Calculations on SrEr2Te4 in Pnma with r2SCAN+rVV10 yield an energy of a vacancy of Te in a face of 3.92 eV.
With r2SCAN, we obtain for Ta4B4Sb in Immm an energy of formation of -0.7 eV per atom.
Calculations on HfCo4Si2 in P42/mnm with r2SCAN yield a shear modulus of 78 GPa and a Young's modulus of 205 GPa.
Calculations on BaGeSi3O9 in P-6c2 with HSE06 yield a calculated least direct gap of 6.22 eV.